Computed values

| Formula | Symmetry | Theory | Lowest zone-centre optic mode frequency (negative when imaginary) [cm-1] |
|---|---|---|---|
| LaBi₂FeO₆ | R3, no. 146 | PET-OMat-S (machine-learned potential) | 75.54 |